Simulation summary

Within SevenNet-l3i5 (machine-learned potential), the neutral C vacancy (V_C) (site 2 of 7) in Hf3Nb3TiC7 (space group Cm, monoclinic) (42-atom supercell, referenced to the pure elements) is found to have an energy of formation of 0.14 eV. The neutral Te vacancy (V_Te) (next to 2 Mn and 4 Sn) in MnSn4Te5 (space group I4, tetragonal) (30-atom supercell, referenced to the pure elements) was studied in PET-OMat-S (machine-learned potential) (remark: not the ground state), where its energy of formation equals 1.92 eV. Within GGA-PBEsol, a neutral Fe-on-Ga antisite (Fe_Ga) (site 2 of 2) in Fe2GaAl (space group Pm-3m, cubic) (32-atom supercell, referenced to the pure elements) is found to have an energy of formation of 0.21 eV. The neutral As vacancy (Vac_As) in VPd5As (space group P4/mmm, tetragonal) (28-atom supercell, referenced to the pure elements) was studied in r2SCAN meta-GGA, where its energy of formation equals 2.14 eV. Neutral interstitial O (O_i) in MgCd2Zn4O7 (space group Cm, monoclinic) (42-atom supercell, referenced to the pure elements) was studied in mBEEF (remark: doubtful: it includes the strain energy of another functional's geometry), where its energy of formation equals 1.18 eV. A neutral La-on-Al antisite in La2Cu3Al (space group P63/mmc) (36-atom cell, from the pure elements) was studied in r2SCAN meta-GGA, where its energy of formation equals 2.77 eV. Neutral interstitial Te (Te_i) in Ag2Te3Mo3O16 (space group C2, monoclinic) (24-atom supercell, referenced to the pure elements) was studied in r2SCAN meta-GGA (remark: doubtful), where its energy of formation equals 3.95 eV. The neutral Cr vacancy (V_Cr) in CrZr2TaC4 (space group Cmmm, orthorhombic) (32-atom supercell, referenced to the pure elements) was studied in r2SCAN meta-GGA, where its energy of formation equals 4.78 eV. The neutral Sb vacancy (V_Sb) in Bi2Sb2Te3 (space group R-3m, rhombohedral) (28-atom supercell, referenced to the pure elements) was studied in HSE06 hybrid DFT (remark: doubtful: it includes the strain energy of another functional's geometry), where its energy of formation equals 1.10 eV. Within r²SCAN+D3(BJ), a neutral Se-on-Al antisite (site 1 of 2) in ZnAl2SeTe3 (space group P1) (35-atom cell, from the pure elements) (remark: doubtful: it includes the strain energy of another functional's geometry) is found to have an energy of formation of 3.25 eV. The neutral Te vacancy (V_Te) (site 2 of 4) in Cd6SSeTe4 (space group Cm, monoclinic) (24-atom supercell, referenced to the pure elements) was studied in SCAN+rVV10 (remark: doubtful: it includes the strain energy of another functional's geometry), where its energy of formation equals 2.59 eV. The neutral Sc vacancy (V_Sc) in ScTiPd2 (space group P4/mmm, tetragonal) (32-atom supercell, referenced to the pure elements) was studied in r2SCAN meta-GGA, where its energy of formation equals 1.53 eV. Within r²SCAN+D3(BJ), the neutral Sc vacancy (V_Sc) (15-fold site) in Sc10As3Se3 (space group P31m, trigonal) (48-atom supercell, referenced to the pure elements) is found to have an energy of formation of 1.91 eV. A neutral Rh-on-Sc antisite (Rh_Sc) (site 1 of 2) in Sc2Rh4ZnGa (space group P4/mmm, tetragonal) (32-atom supercell, referenced to the pure elements) was studied in PET-MAD-S 1.6 (machine-learned potential), where its energy of formation equals 2.99 eV. Within r2SCAN meta-GGA, the neutral Ge vacancy (V_Ge) (site 2 of 9) in Sn7Ge9 (space group P3m1, trigonal) (48-atom cell, Ge-rich growth conditions) (remark: doubtful) is found to have an energy of formation of 1.56 eV. Within PET-OMat-S (machine-learned potential), a neutral In interstitial in In3AlP2As2 (space group C2) (32-atom cell, from the pure elements) is found to have an energy of formation of 2.86 eV.